- AlGaNP (P3m1), at a pressure of 4.5 GPa: PBEsol atomic volume 15 Å3/atom
- SnHgAg2STe3 (Cm): r2SCANh (remark: doubtful) calculated minimum vertical band gap 0.519 eV
- YKSSe (R3m): PET-OMAD-S+D3(BJ) (machine-learned potential) VRH shear modulus G 30.30 GPa, VRH-averaged elastic modulus E 74.79 GPa, elastic modulus C11 91.14 GPa, elastic modulus C12 23.17 GPa, elastic modulus C13 29.36 GPa, elastic modulus C33 76.30 GPa
- AsH (Ama2): PET-OMat-S+D3(BJ) (machine-learned potential) (remark: doubtful: it relaxed to a cell whose proportions differ from the given one's by over 8%) lowest ω_opt(Γ) (< 0 if imaginary) 65.25 1/cm
- LiAuP2 (C2/m): TASK calculated minimum vertical band gap 2.124 eV
- HfNiC (P-62m): PBEsol (remark: doubtful: the average over energy may be far from the value at the Fermi level itself, and can even change the other way) density of electronic states g(E) within roughly 0.2 eV on either side of the Fermi level 0.325 states/eV per atom
- AlGa4NAs4 (R3m): optB86b-vdW density of electronic states g(E) within roughly 0.2 eV on either side of the Fermi level 0.068 states/eV per atom
- TiAg (P4/mmm): LDA (remark: without LO-TO splitting) top zone-centre optical mode 226 1/cm